Relaxed structures from a DFT study of an N vacancy near the interface of Si3N4 on Si(111)

They can include metastable forms and reference structures, such as a clean host or a free molecule. Learned potentials proposed many of the starting structures, and made any amorphous part.

A periodic cell (H25N82Si172, charge +1), relaxed in r2SCAN:
279
Lattice="11.5491 0 0 0 13.3358 0 -0.9832 0.6514 26.3475" pbc="T T T"
Si 1.618 3.385 0.49
Si 7.441 6.5 0.453
Si 11.156 6.676 0.486
Si 3.635 6.925 0.579
Si 11.223 0.301 0.729
Si 5.286 3.599 0.699
Si 1.808 10.177 0.68
Si 5.708 10.208 0.702
Si 3.501 0.178 0.75
Si 9.336 10.229 0.927
Si 9.361 3.373 0.977
Si 7.49 0.176 1.132
Si 1.659 5.684 1.185
Si 11.332 8.993 1.276
Si 7.486 8.849 1.384
Si 5.455 5.756 1.534
Si 3.707 9.098 1.469
Si 1.581 12.395 1.49
Si 5.469 12.4 1.544
Si 3.494 2.374 1.558
Si 7.272 2.472 1.59
Si 9.33 5.651 1.589
Si 11.333 2.401 1.715
Si 9.43 12.415 1.8
Si 1.668 5.686 3.673
Si 11.32 9.009 3.727
Si 7.442 8.981 3.791
Si 3.637 9.052 3.828
Si 3.551 2.384 3.908
Si 7.381 2.417 3.934
Si 5.507 5.746 3.896
Si 9.343 5.705 3.929
Si 1.627 12.395 3.864
Si 5.478 12.406 3.887
Si 11.298 2.376 4.025
Si 9.416 12.388 4.082
Si 1.688 7.901 4.54
Si 3.56 4.612 4.637
Si 9.386 7.944 4.618
Si 7.412 11.247 4.606
Si 3.565 11.271 4.62
Si 1.663 1.253 4.746
Si 5.479 1.285 4.707
Si 7.407 4.62 4.716
Si 11.307 4.624 4.653
Si 5.521 7.953 4.687
Si 11.324 11.208 4.684
Si 9.319 1.302 4.75
Si 1.676 7.904 6.936
Si 3.57 4.592 7.027
Si 11.265 4.602 7.02
Si 9.353 7.937 6.982
Si 5.5 7.958 7.042
Si -0.249 11.266 7.023
Si 3.578 11.277 6.966
Si 7.396 11.279 6.985
Si 1.661 1.266 7.093
Si 5.498 1.285 7.061
Si 9.315 1.281 7.102
Si 7.415 4.613 7.06
Si -0.264 6.822 7.749
Si 1.674 10.14 7.72
Si 9.335 10.171 7.711
Si 1.626 3.505 7.846
Si 3.587 6.803 7.801
Si 7.413 6.836 7.805
Si 5.481 10.191 7.819
Si -0.285 13.507 7.841
Si 3.595 13.472 7.81
Si 5.509 3.503 7.878
Si 9.323 3.497 7.872
Si 7.385 13.488 7.885
Si 1.67 10.174 10.044
Si 9.329 10.174 10.035
Si -0.28 6.813 10.094
Si 3.608 13.471 10.148
Si 1.597 3.51 10.22
Si 3.598 6.777 10.168
Si 7.381 6.826 10.159
Si 5.474 10.201 10.191
Si -0.29 13.538 10.212
Si 5.543 3.489 10.274
Si 9.277 3.471 10.25
Si 7.372 13.491 10.289
Si -0.275 9.068 10.709
Si 3.563 2.368 10.847
Si 3.539 9.016 10.836
Si 7.425 9.066 10.846
Si 9.315 5.73 10.888
Si 1.668 12.394 10.873
Si 9.34 12.355 10.895
Si 1.635 5.752 10.97
Si -0.347 2.436 11.093
Si 5.511 5.705 11.117
Si 5.445 12.382 11.157
Si 7.405 2.335 11.25
Si -0.29 9.052 12.995
Si 3.539 2.355 13.146
Si 3.47 9.032 13.147
Si 9.301 5.797 13.215
Si 7.383 9.077 13.165
Si 9.366 12.298 13.22
Si 1.656 12.431 13.21
Si 1.698 5.806 13.343
Si -0.4 2.542 13.516
Si 5.543 5.702 13.573
Si 5.37 12.376 13.622
Si 7.408 2.253 13.798
Si 9.351 8.044 13.895
Si -0.197 11.21 13.884
Si 1.553 1.361 13.973
Si 5.429 8.066 13.99
Si 7.411 11.247 14.039
Si 3.527 4.506 14.071
Si 1.522 8.041 14.062
Si -0.304 5.008 14.199
Si 3.395 11.116 14.167
Si 9.492 0.984 14.358
Si 5.225 1.299 14.44
Si 7.591 4.609 14.357
H 7.604 11.058 15.524
N 9.702 8.222 15.611
N 5.432 8.681 15.611
N 0.219 11.148 15.612
N 1.631 1.544 15.719
N 3.235 4.011 15.712
N -0.576 5.835 15.836
N 1.077 8.367 15.811
N 3.054 10.434 15.809
N 9.877 13.413 15.885
H 9.418 9.124 15.987
N 4.492 1.476 16.092
N 8.054 4.739 16.09
H 6.257 8.432 16.151
H 1.386 0.757 16.336
Si 2.986 2.354 16.274
Si -0.409 7.588 16.321
Si 1.399 10.046 16.322
H -0.352 3.057 16.539
Si 4.406 9.623 16.608
Si 9.723 4.959 16.683
Si -0.459 12.311 16.668
N 7.001 1.996 16.884
N 10.278 3.324 16.875
Si 7.205 3.723 17.22
Si 8.844 13.024 17.232
Si 3.846 4.368 17.267
N 5.501 3.909 17.427
H 7.633 1.508 17.501
Si 5.376 2.089 17.454
H 3.34 7.727 17.483
H 2.216 5.921 17.604
H 8.241 7.823 17.562
N 5.391 10.633 17.587
H 3.575 12.545 17.553
N 0.771 13.033 17.685
N 3.744 8.599 17.804
N 9.908 11.752 17.763
N 3.044 2.921 17.92
Si 6.849 11.536 17.919
N 1.065 10.363 18.02
N 3.078 5.653 18.065
N -0.658 8.117 18.07
H 0.41 0.511 18.177
N 9.591 5.759 18.202
Si 9.708 2.603 18.303
N 9.325 0.929 18.389
Si 9.328 7.397 18.435
N 3.302 12.159 18.451
N 8.217 3.515 18.63
N 7.951 10.32 18.572
Si 1.649 11.901 18.683
H 10.084 5.32 18.973
Si 0.15 9.316 19.049
N 4.947 1.651 19.128
Si 4.614 11.259 19.087
H 0.167 3.407 19.176
Si 9.343 11.141 19.212
N 5.999 12.305 19.217
Si 4.5 8.452 19.315
N 6.18 8.105 19.361
H 7.295 1.042 19.467
Si 3.554 2.644 19.531
N -0.575 2.785 19.478
Si 7.402 9.228 19.694
Si 3.111 5.672 19.787
Si 8.652 0.622 19.942
H 1.443 1.817 19.976
N 8.52 7.736 20.023
Si 7.813 4.163 20.146
N 10.414 10.09 20.068
Si 5.611 13.715 20.075
N 6.596 5.397 20.181
N 3.747 7.21 20.176
N 4.275 9.922 20.227
N 4.012 4.221 20.277
N 8.634 12.294 20.336
N 1.255 9.027 20.362
N 1.546 11.967 20.408
N 2.281 2.023 20.514
Si 6.859 6.99 20.458
N 1.561 6.15 20.55
N 9.307 4.519 20.906
Si 2.241 7.73 20.874
H 9.116 7.835 20.853
Si 10.375 3.125 21.049
N 9.139 1.8 21.119
N 4.433 12.911 21.142
N 6.789 3.266 21.225
Si 5.507 4.419 21.197
N 7.25 9.918 21.223
Si 1.41 10.511 21.38
N 6.564 0.698 21.515
Si 2.821 12.529 21.55
Si 7.814 11.506 21.739
N 0.375 3.914 21.796
Si 10.283 10.056 21.831
Si 0.714 5.574 21.925
Si 7.605 1.972 21.966
Si 3.84 9.702 22.006
N 6.554 7.332 22.13
Si 2.029 1.963 22.227
N 2.805 10.975 22.311
N 2.784 8.313 22.397
Si 9.447 5.039 22.505
N -0.801 6.184 22.547
N 0.218 10.423 22.546
Si 5.518 13.121 22.489
Si 6.643 8.955 22.553
N 9.187 11.138 22.625
N 2.464 13.684 22.706
N 5.198 4.985 22.847
N 9.657 8.67 22.788
N 6.585 11.906 22.974
H 2.681 5.524 23.08
N 5.132 9.565 23.053
N 0.57 1.884 23.191
N 3.319 2.698 23.23
N 9.946 3.559 23.329
N 8.08 5.504 23.309
N 1.759 5.913 23.278
Si 6.474 6.098 23.389
Si 0.1 3.502 23.486
N 7.814 1.883 23.653
Si 10.532 7.454 23.684
Si 2.037 7.569 23.788
Si 8.955 9.899 23.821
N 4.974 13.886 23.935
Si 3.316 1.062 23.991
Si 4.389 3.847 23.987
N 7.328 9.53 24.083
Si 5.995 10.67 24.06
N 0.473 8.196 24.154
Si 0.25 9.936 24.207
Si 6.353 1.496 24.531
Si 9.128 2.645 24.565
N 5.596 2.956 24.838
Si 0.582 1.686 24.9
N 10.225 10.155 24.927
Si 8.376 5.694 24.999
H 3.959 7.998 25.002
H 2.086 11.183 25.007
N 6.749 6.439 25.144
N 9.708 6.859 25.142
N 0.624 3.477 25.152
H 6.269 3.624 25.212
N 3.014 7.674 25.188
H 4.963 12.259 25.2
N 10.347 1.45 25.341
H 3.385 5.566 25.311
N 1.182 10.828 25.292
H 10.181 11.086 25.326
N 2.175 0.976 25.352
N 3.892 4.691 25.38
N 5.096 11.26 25.363
N 8.572 4.021 25.568
H 7.657 13.297 25.589
N 7.049 0.73 25.839
H 8.171 11.266 25.832

A periodic cell (H25N82Si172, net moment 1 μB), relaxed in r2SCAN:
279
Lattice="11.5491 0 0 0 13.3358 0 -0.9832 0.6514 26.3475" pbc="T T T"
Si 1.607 3.393 0.498
Si 7.429 6.509 0.459
Si 11.148 6.687 0.495
Si 3.624 6.935 0.587
Si 11.215 0.311 0.735
Si 5.276 3.609 0.708
Si 1.797 10.186 0.69
Si 5.7 10.214 0.708
Si 3.494 0.187 0.755
Si 9.328 10.238 0.937
Si 9.353 3.378 0.978
Si 7.481 0.185 1.14
Si 1.649 5.692 1.192
Si 11.324 9.001 1.293
Si 7.478 8.856 1.391
Si 5.446 5.766 1.541
Si 3.698 9.108 1.477
Si 1.575 12.405 1.496
Si 3.484 2.383 1.564
Si 7.263 2.481 1.595
Si 9.32 5.658 1.59
Si 5.462 12.407 1.55
Si 11.324 2.411 1.72
Si 9.424 12.426 1.806
Si 1.659 5.691 3.678
Si 11.31 9.016 3.738
Si 7.433 8.987 3.797
Si 3.628 9.06 3.835
Si 3.543 2.391 3.913
Si 7.373 2.425 3.939
Si 9.335 5.71 3.933
Si 5.498 5.754 3.903
Si 1.619 12.403 3.871
Si 5.47 12.412 3.894
Si 11.289 2.384 4.031
Si 9.408 12.396 4.088
Si 1.681 7.905 4.542
Si 3.554 4.62 4.638
Si 9.38 7.949 4.619
Si 3.559 11.277 4.622
Si 7.406 11.251 4.607
Si 1.657 1.26 4.747
Si 5.472 1.29 4.708
Si 7.4 4.626 4.717
Si 11.301 4.629 4.654
Si 5.515 7.96 4.69
Si 11.319 11.215 4.686
Si 9.313 1.308 4.752
Si 1.672 7.907 6.937
Si 3.568 4.595 7.027
Si 11.262 4.606 7.022
Si 9.348 7.94 6.985
Si 5.496 7.963 7.045
Si -0.252 11.271 7.026
Si 3.573 11.281 6.968
Si 7.394 11.283 6.987
Si 1.657 1.271 7.094
Si 5.494 1.291 7.062
Si 9.311 1.285 7.104
Si 7.411 4.618 7.061
Si -0.266 6.826 7.746
Si 1.673 10.142 7.716
Si 9.334 10.173 7.709
Si 1.626 3.509 7.843
Si 3.584 6.805 7.796
Si 7.412 6.839 7.803
Si 5.481 10.195 7.816
Si -0.287 13.511 7.837
Si 3.593 13.476 7.806
Si 5.507 3.507 7.874
Si 9.322 3.5 7.869
Si 7.383 13.492 7.881
Si 1.67 10.175 10.04
Si 9.331 10.175 10.033
Si -0.281 6.814 10.091
Si 3.608 13.474 10.144
Si 1.599 3.512 10.217
Si 9.277 3.471 10.248
Si 3.6 6.777 10.164
Si 7.381 6.828 10.157
Si 5.475 10.204 10.188
Si -0.288 13.542 10.21
Si 5.544 3.491 10.269
Si 7.373 13.492 10.285
Si -0.272 9.068 10.703
Si 3.566 2.369 10.839
Si 3.542 9.016 10.828
Si 7.428 9.068 10.839
Si 9.317 5.729 10.882
Si 1.671 12.395 10.867
Si 9.343 12.357 10.887
Si 1.637 5.754 10.963
Si -0.343 2.437 11.086
Si 5.514 5.704 11.111
Si 7.408 2.336 11.242
Si 5.447 12.383 11.15
Si -0.287 9.053 12.99
Si 3.542 2.357 13.139
Si 3.473 9.033 13.139
Si 9.306 5.797 13.209
Si 7.387 9.078 13.159
Si 9.369 12.299 13.213
Si 1.658 12.433 13.203
Si 1.702 5.808 13.337
Si -0.397 2.541 13.509
Si 5.548 5.704 13.566
Si 5.373 12.377 13.615
Si 7.412 2.255 13.784
Si 9.355 8.044 13.889
Si -0.193 11.212 13.877
Si 1.557 1.363 13.965
Si 5.433 8.068 13.985
Si 7.414 11.248 14.033
Si 3.532 4.51 14.063
Si 1.526 8.042 14.056
Si -0.299 5.009 14.194
Si 3.397 11.117 14.159
Si 9.493 0.985 14.349
Si 7.595 4.608 14.349
Si 5.229 1.3 14.432
H 7.608 11.059 15.52
N 9.703 8.222 15.609
N 5.433 8.685 15.607
N 0.217 11.148 15.61
N 1.634 1.547 15.715
N 3.239 4.016 15.709
N -0.573 5.837 15.838
N 1.079 8.369 15.811
N 3.054 10.438 15.808
N 9.879 13.419 15.885
H 9.426 9.128 15.978
N 4.496 1.48 16.089
N 8.057 4.735 16.087
H 6.261 8.442 16.145
H 1.391 0.76 16.329
Si 2.989 2.358 16.267
Si -0.407 7.589 16.317
Si 1.399 10.049 16.317
H -0.355 3.054 16.536
Si 4.407 9.627 16.603
Si 9.725 4.962 16.681
Si -0.461 12.313 16.662
N 7.003 1.995 16.894
N 10.284 3.331 16.888
Si 7.207 3.724 17.218
Si 8.846 13.033 17.231
Si 3.848 4.372 17.263
N 5.503 3.913 17.428
H 7.628 1.513 17.522
Si 5.374 2.093 17.453
H 3.336 7.735 17.481
H 2.218 5.928 17.599
H 8.238 7.832 17.561
N 5.39 10.636 17.586
H 3.572 12.547 17.55
N 0.77 13.035 17.681
N 3.745 8.603 17.802
N 9.908 11.759 17.764
N 3.046 2.925 17.916
Si 6.848 11.543 17.915
N 1.065 10.365 18.018
N 3.077 5.655 18.065
N -0.659 8.121 18.07
H 0.412 0.516 18.17
N 9.585 5.765 18.2
Si 9.71 2.609 18.312
N 9.326 0.935 18.393
Si 9.326 7.403 18.431
N 3.3 12.163 18.45
N 8.217 3.52 18.634
N 7.949 10.326 18.571
Si 1.647 11.904 18.68
H 10.077 5.327 18.971
Si 0.147 9.321 19.048
N 4.944 1.655 19.128
Si 4.612 11.262 19.083
H 0.162 3.414 19.196
Si 9.341 11.147 19.211
N 5.996 12.309 19.215
Si 4.497 8.457 19.313
N 6.177 8.11 19.362
H 7.291 1.046 19.467
Si 3.551 2.649 19.528
N -0.58 2.79 19.495
Si 7.4 9.234 19.693
Si 3.107 5.677 19.786
Si 8.648 0.627 19.943
H 1.439 1.826 19.974
N 8.518 7.742 20.021
Si 7.81 4.169 20.148
N 10.412 10.097 20.068
Si 5.605 13.719 20.074
N 6.593 5.403 20.183
N 3.743 7.216 20.174
N 4.271 9.927 20.225
N 4.009 4.227 20.277
N 8.629 12.3 20.336
N 1.25 9.032 20.363
N 1.542 11.972 20.406
N 2.277 2.032 20.512
Si 6.857 6.996 20.46
N 1.558 6.155 20.553
N 9.303 4.528 20.909
Si 2.238 7.736 20.875
H 9.114 7.843 20.851
N 9.13 1.804 21.123
Si 10.366 3.129 21.067
N 4.427 12.915 21.141
N 6.784 3.272 21.226
Si 5.503 4.427 21.199
N 7.245 9.924 21.222
Si 1.405 10.517 21.38
N 6.557 0.703 21.514
Si 2.815 12.537 21.549
Si 7.809 11.513 21.739
N 0.378 3.921 21.803
Si 10.279 10.063 21.832
Si 0.713 5.582 21.931
Si 7.597 1.976 21.968
Si 3.837 9.71 22.005
N 6.55 7.339 22.13
Si 2.021 1.974 22.227
N 2.8 10.982 22.309
N 2.782 8.32 22.396
Si 9.441 5.049 22.508
N 0.213 10.432 22.546
Si 5.511 13.127 22.489
N -0.803 6.19 22.552
Si 6.639 8.962 22.553
N 9.182 11.144 22.624
N 2.458 13.694 22.702
N 5.193 4.994 22.848
N 9.653 8.677 22.787
N 6.579 11.913 22.974
H 2.681 5.537 23.082
N 5.128 9.573 23.052
N 0.564 1.89 23.193
N 3.311 2.707 23.229
N 9.94 3.558 23.317
N 8.077 5.514 23.314
N 1.759 5.925 23.28
Si 6.47 6.106 23.394
Si 0.096 3.508 23.491
N 7.807 1.886 23.654
Si 10.528 7.463 23.689
Si 2.035 7.58 23.792
Si 8.95 9.906 23.822
N 4.966 13.895 23.932
Si 3.307 1.071 23.992
Si 4.382 3.855 23.99
N 7.322 9.537 24.081
Si 5.99 10.677 24.063
N 0.47 8.207 24.151
Si 0.245 9.947 24.21
Si 6.344 1.502 24.534
Si 9.122 2.65 24.566
N 5.589 2.963 24.834
Si 0.573 1.692 24.905
N 10.219 10.159 24.925
Si 8.37 5.705 25.009
H 3.955 8.002 25.012
H 2.08 11.188 25.019
N 6.741 6.449 25.145
N 9.703 6.871 25.144
N 0.613 3.485 25.154
H 6.258 3.629 25.22
N 3.007 7.686 25.193
H 4.963 12.266 25.207
N 10.338 1.456 25.341
H 3.37 5.568 25.316
N 1.172 10.839 25.297
H 10.171 11.078 25.348
N 2.168 0.984 25.352
N 3.885 4.698 25.382
N 5.089 11.265 25.364
N 8.569 4.028 25.565
H 7.649 13.305 25.597
N 7.034 0.736 25.843
H 8.165 11.27 25.839

A periodic cell (H25N82Si172, charge -1), relaxed in r2SCAN:
279
Lattice="11.5491 0 0 0 13.3358 0 -0.9832 0.6514 26.3475" pbc="T T T"
Si 1.599 3.395 0.512
Si 7.418 6.511 0.461
Si 11.141 6.694 0.498
Si 3.614 6.941 0.589
Si 11.206 0.316 0.743
Si 5.268 3.614 0.714
Si 1.784 10.192 0.692
Si 5.688 10.211 0.714
Si 3.488 0.19 0.762
Si 9.316 10.241 0.945
Si 9.345 3.381 0.979
Si 7.471 0.186 1.151
Si 1.64 5.696 1.194
Si 11.313 9.004 1.3
Si 7.468 8.856 1.396
Si 5.435 5.771 1.543
Si 3.685 9.113 1.48
Si 1.567 12.409 1.502
Si 3.477 2.386 1.57
Si 7.256 2.484 1.599
Si 9.312 5.661 1.588
Si 5.453 12.406 1.557
Si 11.315 2.415 1.726
Si 9.417 12.429 1.811
Si 1.649 5.694 3.678
Si 11.3 9.019 3.742
Si 7.423 8.987 3.802
Si 3.617 9.064 3.839
Si 3.534 2.395 3.918
Si 7.364 2.428 3.943
Si 9.328 5.713 3.933
Si 5.489 5.758 3.906
Si 1.61 12.406 3.876
Si 5.46 12.413 3.9
Si 11.279 2.388 4.036
Si 9.399 12.398 4.094
Si 1.672 7.906 4.542
Si 3.546 4.624 4.636
Si 9.373 7.95 4.62
Si 7.399 11.249 4.605
Si 3.55 11.278 4.623
Si 1.649 1.264 4.746
Si 5.465 1.292 4.707
Si 7.394 4.629 4.716
Si 11.294 4.633 4.654
Si 5.505 7.962 4.691
Si 11.312 11.218 4.687
Si 9.305 1.311 4.752
Si 1.667 7.907 6.938
Si 3.562 4.598 7.024
Si 11.259 4.61 7.022
Si 9.345 7.94 6.988
Si 5.49 7.962 7.046
Si -0.257 11.274 7.027
Si 3.566 11.281 6.968
Si 7.39 11.281 6.985
Si 1.65 1.274 7.094
Si 5.488 1.293 7.061
Si 9.306 1.286 7.102
Si 7.408 4.621 7.061
Si -0.267 6.827 7.749
Si 1.667 10.14 7.712
Si 9.332 10.173 7.708
Si 1.624 3.511 7.842
Si 3.579 6.804 7.795
Si 7.41 6.841 7.802
Si 5.476 10.193 7.81
Si -0.291 13.513 7.833
Si 3.587 13.478 7.8
Si 5.502 3.511 7.864
Si 9.322 3.501 7.864
Si 7.379 13.489 7.869
Si 1.665 10.173 10.037
Si 9.33 10.174 10.032
Si -0.276 6.813 10.096
Si 3.602 13.47 10.136
Si 1.599 3.515 10.218
Si 9.289 3.474 10.244
Si 3.601 6.774 10.164
Si 7.385 6.829 10.156
Si 5.473 10.198 10.18
Si -0.289 13.544 10.207
Si 5.536 3.498 10.255
Si 7.37 13.478 10.267
Si -0.272 9.067 10.702
Si 3.566 2.365 10.824
Si 3.539 9.014 10.819
Si 7.429 9.068 10.834
Si 9.322 5.729 10.877
Si 1.667 12.391 10.858
Si 9.346 12.357 10.88
Si 1.646 5.751 10.972
Si -0.334 2.433 11.092
Si 5.522 5.706 11.109
Si 5.444 12.374 11.13
Si 7.406 2.332 11.184
Si -0.291 9.062 12.99
Si 3.527 2.368 13.123
Si 3.467 9.032 13.132
Si 9.32 5.799 13.203
Si 7.387 9.082 13.154
Si 9.362 12.308 13.205
Si 1.647 12.435 13.193
Si 1.718 5.808 13.353
Si -0.392 2.545 13.517
Si 5.565 5.711 13.564
Si 5.366 12.357 13.587
Si 7.416 2.271 13.684
Si 9.354 8.043 13.883
Si -0.207 11.223 13.879
Si 1.563 1.357 13.969
Si 5.431 8.076 13.979
Si 7.415 11.252 14.03
Si 3.563 4.51 14.068
Si 1.52 8.048 14.055
Si 3.38 11.117 14.149
Si -0.287 5.012 14.197
Si 9.489 0.996 14.336
Si 7.613 4.6 14.328
Si 5.214 1.277 14.375
H 7.6 11.073 15.519
N 9.694 8.213 15.607
N 5.418 8.701 15.601
N 0.179 11.175 15.618
N 1.703 1.516 15.714
N 3.331 3.979 15.713
N -0.561 5.835 15.846
N 1.065 8.386 15.808
N 3.03 10.452 15.803
H 7.091 1.593 15.945
N 9.823 13.477 15.899
H 9.417 9.12 15.974
N 4.572 1.435 16.085
N 8.102 4.659 16.067
H 6.252 8.479 16.139
H 1.394 0.766 16.348
Si 3.059 2.321 16.266
Si -0.412 7.591 16.315
Si 1.368 10.072 16.312
H -0.306 3.05 16.589
Si 4.386 9.641 16.595
Si 9.755 4.941 16.69
Si -0.53 12.342 16.666
N 7.135 1.861 16.929
N 10.331 3.325 16.937
Si 7.285 3.638 17.206
Si 3.931 4.318 17.275
Si 8.771 13.166 17.268
N 5.586 3.82 17.448
Si 5.455 2.012 17.465
H 2.333 5.916 17.548
H 3.329 7.744 17.463
H 3.55 12.534 17.539
H 8.226 7.831 17.555
N 5.368 10.649 17.579
N 9.832 11.803 17.748
N 0.726 13.043 17.686
N 3.733 8.609 17.794
N 3.092 2.891 17.913
Si 6.833 11.557 17.912
N 1.045 10.37 18.017
N 3.159 5.617 18.057
N -0.671 8.118 18.067
H 0.346 0.496 18.205
N 9.569 5.757 18.199
Si 9.74 2.591 18.353
Si 9.314 7.399 18.423
N 3.277 12.168 18.446
N 9.428 0.923 18.475
N 8.231 3.483 18.65
N 7.927 10.327 18.566
Si 1.619 11.914 18.674
H 10.035 5.319 18.988
Si 0.13 9.324 19.044
N 4.978 1.626 19.134
Si 4.592 11.261 19.077
Si 9.317 11.161 19.195
N 5.984 12.285 19.238
H 0.156 3.466 19.264
Si 4.49 8.456 19.304
N 6.168 8.105 19.358
H 7.324 1.027 19.471
Si 3.579 2.624 19.528
N -0.56 2.804 19.543
Si 7.387 9.235 19.689
Si 3.126 5.662 19.779
Si 8.677 0.621 19.971
H 1.449 1.853 19.964
N 8.509 7.741 20.015
N 10.396 10.106 20.056
Si 5.619 13.696 20.094
Si 7.814 4.157 20.152
N 6.599 5.394 20.186
N 3.736 7.213 20.162
N 4.255 9.923 20.219
N 4.027 4.21 20.276
N 8.618 12.291 20.35
N 1.235 9.025 20.359
N 1.533 11.973 20.404
N 2.292 2.023 20.509
N 1.566 6.138 20.545
Si 6.853 6.992 20.455
H 9.107 7.844 20.843
N 9.303 4.523 20.917
Si 2.231 7.729 20.863
Si 10.365 3.12 21.11
N 9.137 1.793 21.165
N 6.79 3.263 21.233
Si 5.512 4.417 21.205
N 7.232 9.917 21.221
N 4.421 12.918 21.156
Si 1.394 10.516 21.374
N 6.559 0.693 21.533
Si 2.806 12.538 21.551
Si 7.795 11.507 21.741
N 0.398 3.918 21.825
Si 10.265 10.068 21.823
Si 0.723 5.579 21.935
Si 7.597 1.967 21.984
Si 3.826 9.708 21.998
N 6.541 7.333 22.126
Si 2.014 1.981 22.226
N 2.788 10.98 22.306
N 2.776 8.318 22.384
Si 9.44 5.056 22.511
N 0.2 10.436 22.54
Si 5.503 13.124 22.504
N -0.797 6.188 22.553
Si 6.626 8.956 22.55
N 9.166 11.138 22.627
N 2.448 13.696 22.703
N 5.194 4.989 22.85
N 9.647 8.673 22.778
N 5.115 9.567 23.048
N 6.566 11.903 22.981
H 2.69 5.55 23.084
N 0.557 1.889 23.202
N 3.305 2.708 23.233
N 9.941 3.557 23.312
N 8.078 5.522 23.319
N 1.765 5.933 23.281
Si 6.468 6.104 23.396
Si 0.1 3.511 23.507
N 7.799 1.889 23.67
Si 10.527 7.466 23.685
Si 2.033 7.589 23.788
Si 8.939 9.896 23.818
N 4.955 13.896 23.941
Si 3.296 1.071 23.996
Si 4.376 3.855 23.995
N 0.468 8.213 24.142
N 7.311 9.526 24.078
Si 5.978 10.666 24.066
Si 0.233 9.952 24.206
Si 6.335 1.501 24.547
Si 9.119 2.653 24.57
N 5.581 2.964 24.841
Si 0.565 1.69 24.913
N 10.207 10.149 24.921
Si 8.368 5.714 25.016
H 3.952 8.007 25.016
H 2.062 11.199 25.02
N 6.735 6.451 25.145
N 9.701 6.88 25.142
N 0.608 3.485 25.166
H 6.248 3.63 25.229
N 3 7.699 25.192
H 4.959 12.258 25.212
N 10.33 1.458 25.344
H 3.359 5.568 25.317
N 1.154 10.848 25.295
N 2.159 0.983 25.357
N 3.879 4.701 25.384
H 10.153 11.062 25.356
N 5.074 11.255 25.365
N 8.57 4.033 25.565
H 7.641 13.303 25.609
H 8.15 11.266 25.844
N 7.018 0.727 25.851
